Calculated properties

| compound | symmetry | functional | result |
|---|---|---|---|
| AgTiMoO6 | P1 | r²SCAN | shear modulus G 45.5 GPa; Young's modulus E 119 GPa; lateral contraction ratio ν 0.31; theoretical density 5.32 g/cc; bulk modulus (K) 81.9 GPa; universal anisotropy index (5G_V/G_R + K_V/K_R − 6) 1.8 |
| In3Ga2 | C2/c | r²SCAN | real part of the dielectric function at 633 nm -36; dielectric loss factor ε″ at 633 nm wavelength 27 |